Calculated properties

| compound | space group | functional | calculated band gap [eV] |
|---|---|---|---|
| MgS | No. 186 | GW (G₀W₀@PBE) | 4.9 |